r2SCAN meta-GGA run on tetragonal SrCu2GeSi(001) slab [No. 107], half a layer of Sr termination above Ge finished: workfunction = 2.32 eV